* SiGe (F-43m) with In on 6.25% of the Si sites (1.5×10²¹ cm⁻³), ordered alloy, periodic array of neutral dopants, at the undoped r2SCAN lattice: r2SCAN (remark: not checked against measurements) change from spin-orbit coupling in the Fermi level's depth in the band (undoped host with as many holes in rigid bands) 0.056 eV
* SiGe (F-43m) with Sb replacing 1.56% of the Si atoms (3.7×10²⁰ cm⁻³), ordered alloy, periodic array of neutral dopants, at the undoped r2SCAN lattice: r2SCAN (remark: not checked against measurements) change from spin-orbit coupling in the Fermi level's depth in the band (undoped host with as many electrons in rigid bands) 0.000 eV
* F-substituted SnO2 (P42/mnm, 1.56% of the O sublattice, dopant concentration 8.6×10²⁰ cm⁻³), periodic array of neutral dopants, at the undoped r2SCAN lattice: r2SCAN (remark: not checked against measurements) change from spin-orbit coupling in the Fermi level's depth in the band (undoped host with as many electrons in rigid bands) -0.001 eV
* SnO2 (P42/mnm) doped on the O site at an atomic ratio H/(H+O) of 3.12% (1.7×10²¹ cm⁻³), periodic array of neutral dopants, at the undoped r2SCAN lattice: r2SCAN (remark: not checked against measurements) change from spin-orbit coupling in the Fermi level's depth in the band (undoped host with as many electrons in rigid bands) -0.001 eV
* SnO2 (P42/mnm) doped on the Sn site at an atomic ratio W/(W+Sn) of 6.25% (1.7×10²¹ cm⁻³), periodic array of neutral dopants, at the undoped r2SCAN lattice: r2SCAN (remark: not checked against measurements; dopant states pin the Fermi level, so the carrier count is an estimate) change from spin-orbit coupling in the Fermi level's depth in the band (undoped host with as many electrons in rigid bands) -0.001 eV
* GaN:Sn (P6_3mc, N_Sn = 6.1×10²⁰ cm⁻³, substitutional on 1.39% of the Ga sublattice), periodic array of neutral dopants, at the undoped r2SCAN lattice: r2SCAN (remark: not checked against measurements) change from spin-orbit coupling in the Fermi level's depth in the band (undoped host with as many electrons in rigid bands) 0.000 eV
* Ge (Fd-3m) with Ga on 1.56% of the Ge sites (6.8×10²⁰ cm⁻³), periodic array of neutral dopants, at the undoped r2SCAN lattice, conduction band edge taken at L: r2SCAN (remark: not checked against measurements) change from spin-orbit coupling in the Fermi level's depth in the band (undoped host with as many holes in rigid bands) 0.091 eV
* InP (F-43m) with Si on 3.12% of the In sites (6.1×10²⁰ cm⁻³), periodic array of neutral dopants, at the undoped r2SCAN+rVV10 lattice: r2SCAN (remark: not checked against measurements) change from spin-orbit coupling in the Fermi level's depth in the band (undoped host with as many electrons in rigid bands) -0.003 eV
* Si3Ge (P-4m2) doped with indium to 2.5×10²⁰ cm⁻³ (0.694% of the silicon sites), ordered alloy, periodic array of neutral dopants, site beside 2 Si and 2 Ge, at the undoped r2SCAN lattice, site symmetry mm2: r2SCAN (remark: not checked against measurements; another form is close in energy, and other methods may prefer it) change from spin-orbit coupling in the Fermi level's depth in the band (undoped host with as many holes in rigid bands) 0.035 eV
* Si3Ge (P-4m2) doped with bismuth to 2.5×10²⁰ cm⁻³ (0.694% of the silicon sites), ordered alloy, periodic array of neutral dopants, site beside 2 Si and 2 Ge, at the undoped r2SCAN lattice, site symmetry mm2: r2SCAN (remark: not checked against measurements; another form is close in energy, and other methods may prefer it) change from spin-orbit coupling in the Fermi level's depth in the band (undoped host with as many electrons in rigid bands) 0.000 eV
* Si3Ge (P-4m2) doped with aluminum to 2.5×10²⁰ cm⁻³ (0.694% of the silicon sites), ordered alloy, periodic array of neutral dopants, site beside 2 Si and 2 Ge, at the undoped r2SCAN lattice, site symmetry mm2: r2SCAN (remark: not checked against measurements; another form is close in energy, and other methods may prefer it) change from spin-orbit coupling in the Fermi level's depth in the band (undoped host with as many holes in rigid bands) 0.035 eV
* 2H-MoSe2 (P63/mmc) with V on 12.5% of the Mo sites (2.0×10²¹ cm⁻³), bulk layered crystal, periodic array of neutral dopants, at the undoped r2SCAN+rVV10 lattice: r2SCAN on r2SCAN+rVV10 geometries (remark: not checked against measurements) change from spin-orbit coupling in the Fermi level's depth in the band (undoped host with as many holes in rigid bands) -0.015 eV